| Crystal | Symmetry | Functional | Density of states within about 0.2 eV of the Fermi level [states/eV per atom] | Shear modulus (Hill average) [GPa] | Young's modulus (Hill average) [GPa] | Elastic constant C11 [GPa] | Elastic constant C12 [GPa] | Elastic constant C13 [GPa] |
|---|---|---|---|---|---|---|---|---|
| ZrInAl₂ | P4/mmm, no. 123 | vdW-DF2 | 0.563 | 27.21 | 72.53 | 97.76 | 74.56 | 46.22 |